ordered YTa$_{0.5}$Nb$_{0.5}$O$_{4}$ in C2
functional: GGA-PBE
mean electron effective mass: 3.21 m_e